{"formula": "bare Cu(111)", "case": "ordered monolayer of the carboxylic acid C8H8O2 (R-COOH → RCOO* + ½ H2, R = benzyl), 3.64 molecules per nm², 1 per cell", "xc": "optB88-vdW on rev-vdW-DF2 geometries", "remark": "not checked against measurements", "reaction energy per molecule (from the uncoated surface and the gas, negative if favourable) [eV]": -1.23}
{"formula": "initially bare Mo(110), then modified (added S: 3.6 per nm²)", "case": "recoil ejection of Mo from the surface, kick along the outward normal to the Mo atom, which has 10 Mo-Mo and 1 Mo-S bonds to the surface and lies 1.68 Å below the highest atom, 0.84 nm² cell at 0 K, one trajectory after a recoil of 8.081 eV", "xc": "r²SCAN molecular dynamics", "force pulling the Mo back (at 135.73 fs) [eV/Å]": 0.90, "force pulling the Mo back (at 173.95 fs) [eV/Å]": 0.47, "force pulling the Mo back (at 216.42 fs) [eV/Å]": 0.22}
{"formula": "tetragonal TiSrO3", "sg": "I4/mcm", "case": "Au incorporated on the Ti sublattice (Au_{Ti}), spin-1/2 center with charge -2 and roughly C1 symmetry", "xc": "HSE06", "remark": "this charge is never the stable one; some of the distortion may be the host's own", "net spin on all the Au atoms [electrons]": 0.56, "net spin on all the O atoms [electrons]": 0.35, "net spin on all the Sr atoms [electrons]": -0.01, "net spin on all the Ti atoms [electrons]": 0.10}
{"formula": "wurtzite GaN", "case": "Zn–Zn complex (Zn_{Ga}–Zn_{Ga}), charge -1, spin 1/2, about Cs symmetry, nucleus: Zn with 4 N at 1.99 to 2.06 Å, part of the defect, 2.06 Å from the atom with the most spin, mean of 2 alike", "xc": "DD-PBE0 on HSE06 geometries", "remark": "the isotropic part lacks core polarization", "isotropic ⁶⁷Zn hyperfine coupling a [MHz]": -34.6, "axial ⁶⁷Zn hyperfine coupling b (A∥ = a + 2b) [MHz]": 6.04}